Simulation summary

tetragonal CaMgIn (P4/nmm), external pressure of 1 GPa by PBEsol -> cell volume per atom 26 Å^3/atom
Si2CGe (P-4m2), -1% uniaxial strain along [100] by PBEsol -> cell volume per atom 15 Å^3/atom